Te5S [C2]
functional: r²SCAN+rVV10
incompressibility: 23 GPa

ZrNb2C3 [P4/nmm]
functional: r2SCAN
incompressibility: 280 GPa

Tl2Sn2TeS4 [C2/c]
functional: r²SCAN+rVV10
incompressibility: 33 GPa

Mn2Sb2S5 [C2/m]
functional: r²SCAN+rVV10
incompressibility: 52 GPa

Zr2TiPd [Cmcm]
functional: r2SCAN
incompressibility: 115 GPa

marcasite-type ruthenium diantimonide
functional: r²SCAN+rVV10
incompressibility: 131 GPa

ordered Na1.5Li0.5PdH6 [P-4m2]
functional: r²SCAN+rVV10
incompressibility: 27 GPa

KAg3Sn4Si6As12 [R3m]
functional: r²SCAN+rVV10
incompressibility: 48 GPa